Computed values

Compound, Space group, Case, Functional, Remark, Result
amorphous HfO2 with 6.7 OH per nm², -, "F atom (bonded to Hf of the surface) of reacted ClF3 (split into ClF (with no bond to the surface) and 2 × F (on Hf)), coverage 0.84 per nm²", r²SCAN on r²SCAN+rVV10 geometries, "one small patch, and a learned potential made the glass; other products may be lower", "initial-state Bader charge of F (no core hole) -0.70 e; Bader charge on core-ionised F, counting the hole's positive charge 0.00 e; ΔN_Bader of the adsorbate (core-hole state minus ground state, overestimates charge transfer) 0.19"
Mo(110) surface with a 1/2 ML (2×1) oxygen overlayer in threefold sites, -, "F atom (bonded to 2 Mo of the surface; F-surface Mo 2.09 to 2.12 Å; one of 2 alike) of reacted NF3 (split into N (on Mo) and 3 × F (on Mo)), coverage 0.89 per nm²", r²SCAN on r²SCAN+rVV10 geometries, other products may be lower, "initial-state Bader charge of F (no core hole) -0.68 e; Bader charge on core-ionised F, counting the hole's positive charge -0.04 e; ΔN_Bader of the adsorbate (core-hole state minus ground state, overestimates charge transfer) 0.39"
clean Si(100)-p(2×2) with buckled dimers, -, "F atom (in F3S; bonded to S; F-S 1.61 Å) of reacted SF6 (split into F3S (on Si) and 3 × F (on Si)), coverage 0.85 per nm²", r²SCAN on r²SCAN+rVV10 geometries, "other products may be lower; less sure, as electrons probably drifted into a level that the hole pulls down", "Bader charge on core-ionised F, counting the hole's positive charge 0.02 e; ΔN_Bader of the adsorbate (core-hole state minus ground state, overestimates charge transfer) 0.43"
Ru, Fm-3m, interstitial F at the coherent twin boundary on (111), r2SCAN meta-GGA, -, "fluorine Bader net charge at the most energetically favourable site within the fault -0.70 e; nearest-neighbour distance of F at the lowest-energy site in the fault 1.973 Å; net atomic charge of F from Bader analysis, far from the fault -0.70 e; dNN(F) far from the fault 1.983 Å; relaxation volume far from the fault 13.4 Å^3"